{"formula": "Ti_4 cluster on a 1T-HfS2 monolayer", "case": "unreacted with the surface", "xc": "rev-vdW-DF2", "remark": "the same calculation in r2SCAN+rVV10 missed its lab check", "energy of the heaped or upright form less the flat-lying form [eV]": -0.11}
{"formula": "Pt5 cluster adsorbed on clean GaN(10-10)", "case": "unreacted with the surface", "xc": "rev-vdW-DF2", "remark": "the same calculation in r2SCAN+rVV10 missed its lab check; a larger cell may hold a lower, longer shape", "energy of the heaped or upright form less the flat-lying form [eV]": 0.16}
{"formula": "a 4-atom Mg cluster on bare α-Al2O3(0001)", "case": "unreacted with the surface", "xc": "rev-vdW-DF2", "remark": "the same calculation in r2SCAN+rVV10 missed its lab check; the flat form isn't level", "energy of the heaped or upright form less the flat-lying form [eV]": 0.09}
{"formula": "adsorbed platinum cluster of 3 atoms on single-layer MoS2", "case": "unreacted with the surface", "xc": "DFT (PBEsol)", "remark": "the same calculation in r2SCAN+rVV10 missed its lab check", "energy of the heaped or upright form less the flat-lying form [eV]": 0.11}
{"formula": "a 3-atom W cluster on monolayer MoTe2", "case": "unreacted with the surface", "xc": "DFT (PBEsol)", "remark": "the same calculation in r2SCAN+rVV10 missed its lab check; the flat form isn't level", "energy of the heaped or upright form less the flat-lying form [eV]": 0.12}
{"formula": "a 3-atom Sn cluster on Si(111), with one H on each top Si atom", "case": "unreacted with the surface", "xc": "rev-vdW-DF2", "remark": "the same calculation in r2SCAN+rVV10 missed its lab check; rests on an intact structure that is metastable against reacting with the surface", "energy of the heaped or upright form less the flat-lying form [eV]": -0.39}
{"formula": "Nb_6 cluster adsorbed on Ru(0001)", "case": "unreacted with the surface", "xc": "RPBE", "remark": "the same calculation in r2SCAN+rVV10 missed its lab check; a larger cell may hold a lower, longer shape", "energy of the heaped or upright form less the flat-lying form [eV]": 1.31}
{"formula": "Nb_6 on monolayer h-BN", "case": "unreacted with the surface", "xc": "rev-vdW-DF2", "remark": "the same calculation in r2SCAN+rVV10 missed its lab check", "energy of the heaped or upright form less the flat-lying form [eV]": -1.30}
{"formula": "4-atom Cu cluster on hydroxylated monoclinic HfO2(-111), with 2.3 terminal OH and 2.3 bridging OH per nm²", "case": "unreacted with the surface", "xc": "r2SCAN+rVV10", "remark": "this method missed its lab check", "energy of the heaped or upright form less the flat-lying form [eV]": 1.00}
{"formula": "Ir_2 cluster adsorbed on Cu(100)", "case": "unreacted with the surface", "xc": "r2SCAN+rVV10", "remark": "this method missed its lab check", "energy of the heaped or upright form less the flat-lying form [eV]": 2.45}
{"formula": "adsorbed gold cluster of 2 atoms on single-layer WS2", "case": "unreacted with the surface", "xc": "DFT (PBEsol)", "remark": "the same calculation in r2SCAN+rVV10 missed its lab check", "energy of the heaped or upright form less the flat-lying form [eV]": -0.68}
{"formula": "W_5 cluster adsorbed on Ag(111)", "case": "unreacted with the surface", "xc": "DFT (PBEsol)", "remark": "the same calculation in r2SCAN+rVV10 missed its lab check; rests on an intact structure that is metastable against reacting with the surface", "energy of the heaped or upright form less the flat-lying form [eV]": -1.41}
{"formula": "adsorbed iridium cluster of 5 atoms on single-layer WSe2", "case": "unreacted with the surface", "xc": "DFT (PBEsol)", "remark": "the same calculation in r2SCAN+rVV10 missed its lab check", "energy of the heaped or upright form less the flat-lying form [eV]": -1.80}
{"formula": "6-atom aluminum cluster supported on bare β-Si3N4(0001)", "case": "unreacted with the surface", "xc": "rev-vdW-DF2", "remark": "the same calculation in r2SCAN+rVV10 missed its lab check; the surface is metastable, as it has a lower form; the flat form isn't level", "energy of the heaped or upright form less the flat-lying form [eV]": 0.63}
{"formula": "6-atom titanium cluster supported on bare β-Mo2N(001)", "case": "unreacted with the surface", "xc": "RPBE", "remark": "the same calculation in r2SCAN+rVV10 missed its lab check; rests on an intact structure that is metastable against reacting with the surface", "energy of the heaped or upright form less the flat-lying form [eV]": 0.77}
{"formula": "2-atom gold cluster supported on the bare (10-10) surface of wurtzite ZnO", "case": "unreacted with the surface", "xc": "DFT (PBEsol)", "remark": "the same calculation in r2SCAN+rVV10 missed its lab check", "energy of the heaped or upright form less the flat-lying form [eV]": 0.78}